Computed values

Compound, Space group, Functional, Net moment [μB per atom]
ScFe2Ge2, I4/mmm, DFT-r2SCAN, 1.1
Li3CrH6, R-3, DFT-r2SCAN, 0.0